Simulation summary

According to r2SCAN+U, Ba1 Br6 Ce1 In1 (space group #163) has a main component V$_{zz}$ of the EFG tensor at Ba of 4.66 ×10²¹ V/m², an EFG asymmetry parameter η at the Ba site of 0.00, a Ba quadrupolar coupling constant C$_Q$ (absolute value) of 26.6 MHz, a highest NQR transition frequency for Ba of 13.3 MHz, a main component V$_{zz}$ of the EFG tensor at In of 1.22 ×10²¹ V/m² and an EFG asymmetry parameter η at the In site of 0.00.